First-principles data

reaction 1/2 [CoCl2]2(g) + 3/2 Si2H6(g) → CoSi2(s) + SiCl2(g) + 9/2 H2(g) by ωB97M(2) with measured sublimation enthalpies and rev-vdW-DF2's formation energy of the solid (remark: the same calculation in ωB97M-V missed its lab check) -> reaction enthalpy at 298 K -2.27 eV
bare Cu(111), reaction RuO4 → RuO3* + O* at a full inhibitor layer of acetic acid (bound by AcOH → C2H3O2* + ½ H2; 6.7 per nm²), less one molecule per cell,, 1.48 nm² cell by r2SCAN+rVV10 (remark: the inhibitors move aside, over an unknown barrier) -> Bader charge of the reacting Cu atom at the transition state 0.33 e, Bader charge of the reacting Ru atom at the transition state 1.55 e, Bader charge of the reacting O atom at the transition state -1.02 e
tetragonal P4mm KNbO3(001) slab between two Rh-terminated RhAl(001) contacts held at the same potential, 17 cation planes thick, ending in KO, CsCl-type RhAl strained to fit the film, abrupt single-domain model, planes counted from the interface that the polarization points away from by r2SCAN+rVV10 (remark: not checked against measurements; the electrode is strained by up to 5.6%) -> mean cation Bader charge in cation plane 1 0.78 e, mean cation Bader charge in cation plane 2 2.84 e, mean cation Bader charge in cation plane 3 0.83 e, mean cation Bader charge in cation plane 4 2.86 e, mean cation Bader charge in cation plane 5 0.83 e, mean cation Bader charge in cation plane 6 2.86 e
hcp Ru (10-19)[1-210] symmetric tilt grain boundary by r2SCAN meta-GGA -> radius of the largest interstitial hole, to the nearest nucleus 2.09 Å
wurtzite AlN with Sc on 12.5% of the cation sites, stress-free, one quasi-random Al42Sc6N48 cell by r2SCAN+rVV10 -> lattice constant a 3.160 Å, lattice constant c 4.995 Å
h-BN in P63/mmc, C on B's site by HSE06 hybrid DFT (remark: this method missed its lab check) -> highest stable charge 1 e, lowest stable charge -1 e
Hf0.5Zr0.5O2 in the polar orthorhombic Pca2_1 structure with Gd replacing 12.5% and Ti replacing 6.25% of the cations, charge-balanced by vacancies on 3.12% of the O sites, stress-free, one quasi-random Hf13Zr13Gd4Ti2O62 cell by HSE06 hybrid DFT (remark: not checked against measurements; the polar phase is strongly distorted) -> lattice constant a 5.232 Å, lattice constant b 5.104 Å, lattice constant c 5.111 Å
NH3* + Cl* → NH2* + HCl* on Si-terminated tetragonal MoSi2(112) by r2SCAN+rVV10//rev-vdW-DF2 (remark: not checked against measurements) -> reaction energy (each species adsorbed separately) 1.30 eV
rearranged form of amorphous SiO2 with F, one impact of a neutral 35 eV Ar atom, incident along the normal, on a line that passes 0.56 Å from F 1.4 Å below the top and 0.92 Å from Si 2.3 Å below the top, slab at 0 K, at the moment of the greatest force on the projectile by PBEsol on r2SCAN geometries (remark: not checked against measurements; one trajectory, not a mean; a learned potential made the glass) -> potential energy (relative to the slab at rest and the projectile far away) 11.01 eV
Ta(NMe2)5 adsorbed on Si(100)-(2×1), with one OH and one H on each dimer, and every OH on the same side of the row, coverage 0.85 per nm², intact by r2SCAN+rVV10 (remark: not checked against measurements) -> adsorption energy (negative if bound) -0.94 eV
polar orthorhombic (Pca21) Hf0.5Zr0.5O2 with Mg on 3.12% of the cation sites and compensating vacancies on 1.56% of the O sites, (111) film at +2% biaxial strain, one quasi-random Zr16Hf15MgO63 cell, lowest unconstrained path found for polarization reversal in 32 formula units by r2SCAN+rVV10 (remark: not checked against measurements; the saddle is unconfirmed) -> switching barrier 21.9 meV per formula unit
CuAu-ordered Ga0.5Al0.5As in No. 115, Pb_Al, an ordered alloy by HSE06 hybrid DFT (remark: spin-orbit coupling matters here, and is left out; a charge may not be stable; this method missed its lab check) -> transition level above valence band (0/-1) 1.80 eV, transition level below conduction band (0/-1) 0.04 eV
reaction Mo((CH3)3CN)2(C2H5)Cl* → Mo((CH3)3CN)2Cl* + C2H5* on Mo(110) by harmonic transition-state theory on optB88-vdW//rev-vdW-DF2 (remark: the same calculation in rev-vdW-DF2 missed its lab check on barriers; a bond is so stretched that an adsorbate may be little more than its pieces; an earlier saddle may be higher) -> log10 of the forward rate constant in s⁻¹ (200 °C) 10.5, log10 of the forward rate constant in s⁻¹ (300 °C) 10.8, log10 of the forward rate constant in s⁻¹ (400 °C) 11.1
amorphous InGaZnO_x (In/Ga/Zn molar ratio 5/1/6), metal atom (of those within 4 Å) whose 1s level changes most at an O vacancy (charge +2) by r2SCAN meta-GGA (remark: such values missed their lab check, which had only other elements; a learned potential made the glass; some sites aren't minima in HSE06; some sites include a lasting rearrangement of the glass) -> size of the quadrupole coupling C_Q of ¹¹⁵In (mean over 8 sites where that is In) 326 MHz, size of the quadrupole coupling C_Q of ¹¹⁵In (lowest of 8 sites where that is In) 172 MHz, size of the quadrupole coupling C_Q of ¹¹⁵In (highest of 8 sites where that is In) 589 MHz, scatter (1σ) of the size of the quadrupole coupling C_Q of ¹¹⁵In (over 8 sites where that is In) 142 MHz, size of the quadrupole coupling C_Q of ¹¹⁵In (mean over the 4 sites where it's bonded to 4 O) 409 MHz, size of the quadrupole coupling C_Q of ¹¹⁵In (mean over the 3 sites where it's bonded to 5 O) 240 MHz
pristine RuAl(110), surface Ru atom (bonded to H, 6 Al and 4 Ru, and to C and In of the adsorbate; 0.2 Å above the adsorbate-free surface's top heavy atom; one of 2 alike) beside intact adsorbed InMe3, coverage 1.00 per nm² by RPBE ΔSCF on r2SCAN+rVV10 geometries (remark: its lab check passed, but had no case like this; at best metastable, as a reacted form is lower) -> core-level Ru 3d5/2 binding-energy shift (relative to the substrate's own line) 0.23 eV
4H-SiC in No. 186, H_i-V_C complex, 4H polytype, charge 0, spin 1/2, on the quasi-cubic site of C, about Cs symmetry, nucleus: Si with 4 C at 1.88 to 1.91 Å, 6.25 Å from the atom with the most spin by HSE06 hybrid DFT (remark: the isotropic part lacks core polarization) -> isotropic ²⁹Si hyperfine coupling a -16.8 MHz, axial ²⁹Si hyperfine coupling b (A∥ = a + 2b) -1.91 MHz
unsupported 5-cation-layer (111) slab cleaved from ferroelectric o-HfO2 (Pca21), polar axis c, with 2 × (F⁻ added on the positive face and O replaced by F on the negative face) per 45 Å² cell by r2SCAN+rVV10 (remark: not checked against measurements; includes the effect of the field from its faces' net charge) -> excess stress per face along the cell's 7.11 Å edge (positive if tensile) 3.37 N/m, excess stress per face perpendicular to the cell's 7.11 Å edge (positive if tensile) 3.13 N/m, magnitude of the shear excess stress per face along the cell's 7.11 Å edge 1.24 N/m
the gas-phase dissociation Ni(OH) → Ni + OH by CCSD(T)//ωB97X-D3(BJ) (remark: not checked against measurements; spin-contaminated) -> bond dissociation energy at 0 K 3.45 eV
amorphous Ga-Zn oxide (Ga:Zn = 1:1), Zn atom (bonded to 4 O; 3.46 Å from the defect) at interstitial H (charge -1; as a hydroxyl; nearest metals Ga at 2.4 Å, Zn at 2.4 Å, Zn at 2.7 Å, Zn at 3.1 Å and Zn at 3.2 Å) by r2SCAN meta-GGA (remark: not checked against measurements; a learned potential made the glass; metals trap two of the electrons, and in HSE06 such forms are almost never as stable as charge +1; includes a lasting rearrangement of the glass; without the cell's charged background, about 0.2 eV higher per unit of positive charge; with the core hole its sign may differ) -> initial-state Zn 1s binding-energy shift (relative to its element's mean in the defect-free film) -0.06 eV, initial-state Zn 1s binding-energy shift (relative to the same atom without the defect) 0.08 eV
NH2 adsorbed on the (111) face of iridium after preadsorption of 1.2 C5H4CH3 groups per nm², 1.61 nm² cell by rev-vdW-DF2 (remark: this method missed its lab check on clean surfaces) -> formation energy (against NH3(g) and H2(g)) -0.31 eV
gas-phase reaction HfI4 + HOSiH2OSiH2OH → Hf(OSiH2OSiH2OH)I3 + HI, second reactant: a molecular model of a pair of neighbouring silanols; surface modeled: silica by PBE0-D3(BJ)//ωB97X-D3(BJ) (remark: not checked against measurements; a proton relay through the neighboring OH wasn't searched, and can be far lower; another of the model's groups binds in the highest saddle, which may lie too low) -> activation enthalpy at 298 K (from separated reactants, singlet path) -57.0 kJ/mol
a free-standing (010) film of 6 cation layers cut from antipolar orthorhombic (Pbca) ZrO2, indexed on a 10.1 × 5.3 × 5.1 Å cell, with 2 × (O replaced by NH) on each face per 51 Å² cell by r2SCAN+rVV10 (remark: not checked against measurements) -> mean bond length of N bound to 4 cations (at the surface) 2.20 Å, mean Bader charge of N bound to 4 cations (at the surface) -1.71 e, mean bond length of NH2 bound to 2 cations (at the surface) 2.30 Å, mean Bader charge of NH2 bound to 2 cations (at the surface) -0.63 e, mean bond length of O bound to 2 cations (at the surface) 2.00 Å, mean Bader charge of O bound to 2 cations (at the surface) -1.25 e
amorphous InGaZnO_x (In/Ga/Zn molar ratio 1/4/1), Ga atom (neighbours O at 1.83, 1.84 and 1.86 Å; nearest metal Zn at 2.81 Å; 1.77 Å from the defect) with the most spin in its sphere at an O vacancy (charge +1; the missing O was bonded to 2 Ga and 1 Zn; nearest metals Zn at 1.8 Å, Ga at 1.8 Å, Ga at 2.3 Å, Zn at 3.5 Å and In at 3.6 Å) by r2SCAN meta-GGA (remark: not checked against measurements; a learned potential made the glass; this method's Ga and In couplings were 30 to 70% too small in two measured radicals; the isotropic part lacks core polarization; this form is never the stable one in HSE06) -> isotropic ⁶⁹Ga hyperfine coupling 1770 MHz, principal ⁶⁹Ga hyperfine value (smallest in size) 1696 MHz, principal ⁶⁹Ga hyperfine value (middle in size) 1699 MHz, principal ⁶⁹Ga hyperfine value (largest in size) 1916 MHz
initially bare amorphous InGaZnO4, after adsorbing 7.7 HBr per nm², reaction HBr(g) → HBr(surface, split or whole), 1.16 nm² cell by rev-vdW-DF2//r2SCAN+rVV10 (remark: not checked against measurements; a rebuilt layer, which a real surface needn't reach; one patch of a glass that a learned potential made) -> mean reaction energy (from zero up to this coverage) -1.69 eV, mean reaction energy (from 6.0 per nm² up to this coverage) -1.08 eV